compound, symmetry, case, functional, remark, result
Mg2CdHgSe4, Pm, -, GGA-PBEsol, doubtful, average high-frequency dielectric constant 6.530; n∞ (orientational average) 2.555
HgZn2Se3, C2, -, GGA-PBEsol, doubtful, "average high-frequency dielectric constant 11.37; κl,avg (300 K) 1.573 W m-1 K-1; Tr(κL)/3 at 300 K with zero isotopic mass variance 1.583 W m-1 K-1; n∞ (orientational average) 3.372"
GaAsS3Se, P1, -, r2SCAN meta-GGA, -, average high-frequency dielectric constant 5.763; n∞ (orientational average) 2.401
Na3TaSSe3, R3m, -, SG4, -, average high-frequency dielectric constant 2.444; n∞ (orientational average) 1.563; refractive index difference ne − no -0.020
LaYCu2S4, P-3m1, -, GGA-PBEsol, -, average high-frequency dielectric constant 5.743; n∞ (orientational average) 2.397
CsRb3Br3I, Amm2, -, r2SCAN+D3(BJ)-ATM, -, average high-frequency dielectric constant 2.480; n∞ (orientational average) 1.575
BaSb2O6, C2/m, -, r2SCAN meta-GGA, -, average high-frequency dielectric constant 3.397; n∞ (orientational average) 1.843
Ba2Ag5LaSe5S, Cm, -0.5% equibiaxial strain in (010), GGA-PBEsol, doubtful, average high-frequency dielectric constant 8.562; n∞ (orientational average) 2.926
InAsS3Se, P1, -, r2SCAN+D3(BJ), -, average high-frequency dielectric constant 5.612; n∞ (orientational average) 2.369
BaAu2O4, I41/a, -, EV93, -, average high-frequency dielectric constant 5.918; n∞ (orientational average) 2.433
LaCuO2, P63/mmc, -, EV93, -, average high-frequency dielectric constant 4.651; n∞ (orientational average) 2.157; refractive index difference ne − no -0.112
Cs4KCuO2Se, P4/mmm, -, r2SCAN+D4, doubtful, average high-frequency dielectric constant 3.344; n∞ (orientational average) 1.829
Cs5CuAs2, R-3m, -, EV93, -, average high-frequency dielectric constant 6.893; n∞ (orientational average) 2.626
Y2VAsO8, I-4m2, -, DFT-LDA, -, average high-frequency dielectric constant 3.996; n∞ (orientational average) 1.999; refractive index difference ne − no 0.179
RaPH, R3m, -, r2SCAN+D3(BJ), -, average high-frequency dielectric constant 5.551; n∞ (orientational average) 2.356
Cs4IF3, Pm-3m, -, DFT-LDA, -, average high-frequency dielectric constant 2.549; n∞ (orientational average) 1.597; refractive index difference ne − no 0.000